First-principles data

- NiO3Te (Pnma): r2SCAN+rVV10 magnetic moment 0.00 μB per atom
- calcium tin germanide (Ca2Sn5Ge) (P4/mmm): r2SCAN meta-GGA magnetic moment 0.00 μB per atom
- vanadium iridium platinum boride (V4IrPtB4) (Pmmm): r2SCAN meta-GGA magnetic moment 0.01 μB per atom
- L12 Cu3Au (Pm-3m): DFT (PBE) magnetic moment 0.00 μB per atom
- Bi2O2Se (R-3): r2SCAN+D4 magnetic moment 0.00 μB per atom
- lanthanum zinc silicide (La2ZnSi3) (P6/mmm): DFT (PBE) magnetic moment 0.00 μB per atom
- F2MoNaO (Imma): r2SCAN meta-GGA magnetic moment 0.00 μB per atom
- Na2TiBr6 (R-3): r2SCAN+rVV10 magnetic moment 0.00 μB per atom